Calculated properties

r²SCAN predicts that orthorhombic ordered Cs0.5Rb0.5CN (Pmm2) (remark: doubtful: the cell and its end members may not have kept one structure) has a ΔE_mix vs. Pmmn RbCN and Pmmn CsCN of 9.947 meV per atom.